Formula	Space group	Functional	Enthalpy of formation [eV atom⁻¹]
Y-Co-Al compound YCoAl5	P4/mmm	r²SCAN+rVV10	-0.5
Ti3Si (titanium silicide)	Pm-3m	DFT-LDA	-0.5